compound & case & theory & quadrupole coupling constant CQ(²⁷Al) [MHz] & Voronoi atomic spin population ρ [electrons] \\
\hline
AlN & Ca dopant on an Al site neighboring a Ga dopant on an Al site, charge +1, spin 1, about C1 symmetry, nucleus: Al with 4 N at 1.85 to 1.93 Å, 1.93 Å from the atom with the most spin & DD-PBE0 on HSE06 geometries & 9.17 & -0.001 \\